Computed values

- InSnBr3 (11-20) surface (R-3), 7.8-Å-thick slab: PBEsol conduction band minimum below the vacuum level 3.6 eV
- MgAu5As (P4/mmm), neutral gold vacancy (10-fold site), 28-atom host supercell, chemical potentials taken from the elemental phases: HSE06 (remark: doubtful: it includes the strain energy of another functional's geometry) defect formation energy 0.4 eV
- MgY2Al (P4/mmm), substitutional zinc on the aluminum site, sublattice concentration 1/8: HSE06 density of states N(E) averaged over approximately E_F ± 0.4 eV 0.581 states/eV per atom
- Pb2RuBiO6, (001) film, about 8 Å thick (on the ordered crystal's own axes): HISS (remark: not the ground state) maximum spin magnetic moment on a single atom 1.679 μB
- Ba2CuZn (R3m): MVS density of states N(E) averaged over approximately E_F ± 0.2 eV 0.893 states/eV per atom, Fermi velocity averaged over the Fermi surface 3.717 10⁵ m/s
- AgLiMnAsTe4 (I-4): r2SCAN heat of formation -0.3 eV atom⁻¹
- MnCoPd3Ni3 (P4mm), Zn substituting for Ni (next to 2 Co, 2 Mn, 6 Ni and 2 Pd), 1 in 12: r²SCAN+rVV10 density of states N(E) averaged over approximately E_F ± 0.4 eV 0.704 states/eV per atom, degree of spin polarisation around E_F -53.82 %, net μ_spin per cell 34.62 μB, maximum spin magnetic moment on a single atom 3.846 μB
- YInI6 (C2), sheet, 3-layer stack: r²SCAN+D3(BJ) ionization potential (IP) 6.7 eV
- In2Ga2Al3P7 (P1), neutral antisite indium on the gallium sublattice (site 2 of 2), 28-atom host supercell, chemical potentials taken from the elemental phases: HSE06 defect formation energy 0.4 eV
- RhZn7 (Fm-3m), neutral zinc vacancy (next to 12 Zn), 32-atom cell, Rh-rich growth conditions: MACE-MPA-0 (machine-learned potential) defect formation energy -0.3 eV
- La2Ir, (10-10) film, ~11 Å thick, outermost La replaced by Ce: PBEsol net magnetization 0.2 μ_B/atom
- ordered PbS0.4Se0.6 (C2/m), neutral copper interstitial, 30-atom host supercell, chemical potentials taken from the elemental phases: PBEsol defect formation energy 1.3 eV
- V4NiGa (Cmmm): PBEsol bulk modulus B_0 195 GPa
- LaScGa2 (P4/mmm), Hf substituting for La, 1 in 8: r2SCAN energy of substitution 1.5 eV
- Ag2AuVS4 (100) surface (I-42m), 8.3-Å-thick slab: r2SCAN ionization potential (IP) 5.9 eV
- BaLaAl2Ge2 (11-20) surface (P-3m1), 4.3-Å-thick slab: r2SCAN vacuum work function 3.5 eV
- VRh5, (010) film, ~11 Å thick, outermost Rh replaced by Pd: TM vacuum work function 4.7 eV
- CdSe (Fm-3m), Au substituting for Cd, 1 in 16: HSE06 computed widest DOS gap near the Fermi level E_F 0.217 eV, computed HOMO-LUMO energy gap ΔE_HL 0.000 eV [experiment: undoped CdSe (α, P63mc): band gap = 1.74 eV (298 K)]
- InGa2As2Sb (Cm): r²SCAN+D4 heat of formation -0.3 eV atom⁻¹
- AlGa3N2PSb (Imm2): r2SCAN volume per atom 17 Å^3/atom
- LaNiGe (P63/mmc), neutral Ni vacancy, 24-atom cell, from the pure elements: OFR2 (remark: doubtful: it includes the strain energy of another functional's geometry) defect formation energy 0.9 eV
- TaMoRu3Pt3 (P-6m2), substitutional iron on the ruthenium site, sublattice concentration 1/9: HSE06 density of states N(E) averaged over approximately E_F ± 0.4 eV 0.450 states/eV per atom, degree of spin polarisation around E_F -3.13 %, net μ_spin per cell 2.986 μB, maximum spin magnetic moment on a single atom 3.322 μB
- In2GaN3 (Cc), neutral nitrogen vacancy (site 2 of 3), 36-atom host supercell, chemical potentials taken from the elemental phases: MACE-MPA-0 (machine-learned potential) defect formation energy 1.6 eV
- Pt4Pd3Al (C2/m), Zn substituting for Al, 1 in 4: PBEsol density of states N(E) averaged over approximately E_F ± 0.4 eV 0.981 states/eV per atom
- SrBiO3 (R3): HSE06 heat of formation -1.8 eV atom⁻¹
- ZrNi5As (P4/mmm): HSE06 density of states N(E) averaged over approximately E_F ± 0.4 eV 0.310 states/eV per atom
- Ge5C3 (I-42m): PET-OMAD-S+D3(BJ) (machine-learned potential) Voigt–Reuss–Hill shear modulus 101.6 GPa, Hill-averaged Young's modulus 246.4 GPa, c11 241.7 GPa, c12 86.00 GPa, c13 97.87 GPa, c33 237.7 GPa
- ScCrAs2 (11-20) surface (R-3m), 7.5-Å-thick slab: HSE06 (remark: doubtful: it includes the strain energy of another functional's geometry) γ_surf 1.3 J m-2
- PbCdOCl2 (010) surface (P2_1/c), 6.0-Å-thick slab: HSE06 mean nearest-neighbor separation 2.323 angstrom, extent of the slab's atomic coordinates along the surface normal 5.826 angstrom, separation of the closest pair of atoms 2.194 angstrom
- Rh5NiIn6 (001) surface (P2/m), 6.8-Å-thick slab: HSEsol density of states N(E) averaged over approximately E_F ± 0.2 eV 0.325 states/eV per atom
- La2NSeF (110) surface (C2/m), 11.4-Å-thick slab: HISS conduction band minimum below the vacuum level 2.1 eV
- Ce2Pd2In (100) surface (P4/mbm), 3.8-Å-thick slab: PBEsol+SOC γ_surf 1.4 J m-2